Computed values

When trigonal Ti2HfC3 [#156] is calculated with PBEsol, the lowest zone-centre optic mode frequency (negative when imaginary) is 113.7 cm^-1.
We ran PBEsol on tetragonal ZnZr2Si [#123] and found that its ρ_0 × λ (∥ c) is 21.06 10⁻¹⁶ Ω m².
We ran HSE06 on tetragonal Au3Ni [#139] and found that its cell volume per atom is 16 Å3/atom.
We ran PBEsol on trigonal RuInAgH6 [#149] (in the KInRuH6 lattice) (remark: doubtful: a control may not isolate what it is meant to, or may not be quite as described) and found that its average nearest-neighbor distance is 1.862 Å and its average Ag-site bond length (6 nearest neighbors) is 2.391 Å.
When rhombohedral Al3In2P2Sb3 [#160] is calculated with PBEsol, the E_form is -0.1 eV/atom.
When tetragonal AlRh2B2 [#139] is calculated with r2SCAN, the ab-plane electron-phonon resistivity at 300 K is 28.58 uOhm cm, the e-ph resistivity at 300 K (I ∥ c) is 82.20 uOhm cm, the electron-phonon mass enhancement parameter λ is 0.721 and the electron mean free path (EMFP) at 300 K is 5.931 nm.
We ran r2SCAN+D3(BJ) on Zn3ScAlS6 [R3m] and found that its density ρ is 3.497 g cm⁻³, its average nearest-neighbor distance is 2.329 Å, its cell length a is 3.795 Å, its c is 52.59 Å and its average Sc-site bond length (4 nearest neighbors) is 2.379 Å.
We ran HSE06 on Zr2Ti2BiSb [I4mm] and found that its lowest zone-centre optic mode frequency (negative when imaginary) is 75.34 cm^-1.